Calculated properties

Within DFT (PBEsol), the band of the N-C stretch of CH2 bonded to C and N (mixed with the N-C stretch of CH3 bonded to N; skeletal bend at Hf bonded to three N and Si; 3 modes per cell) at the reacting site after the step Si-H* + Hf(NEtMe)4 → Si-Hf(NEtMe)3* + HNEtMe on hydrogen-terminated silicon (111) with one hydrogen atom on every surface atom (1.2 nm² cell) (remark: the product may have lower forms) is found to have an average length of the bonds undergoing the stretching vibration of 1.450 Å.
Within r2SCAN+rVV10, the band of the Si-O stretch of O bonded to Hf and Si (mixed with the Hf-O stretch of O bonded to Hf and Si; one mode per cell) at the reacting site before the step O-HfCl3* + H2S → O-HfCl2(SH)* + HCl (earlier: HfCl4 binds at O-H and loses Cl as HCl) on Q³ α-cristobalite SiO2(101) surface (4.9 SiOH nm⁻²) (1.6 nm² cell) is found to have an average length of the bonds undergoing the stretching vibration of 1.620 Å, a Cartesian interatomic force constant along the bond of 23.5 eV/Å² and a relative contribution of the named vibration to the band of 54 %.